r2SCAN meta-GGA gives Pb2BiTaO6 (P4/mmm) (remark: doubtful: it includes the strain energy of another functional's geometry) an energy of formation of -1.68 eV per atom.
GGA-PBE gives rutile TiO2 (P42/mnm) ((001) in-plane biaxial strain of -0.75%) (remark: doubtful) a mean electron mass of 0.84 electron masses. Experimentally, unstrained TiO2 (anatase, I41/amd) has an electron mass of 1 m_e (approximate).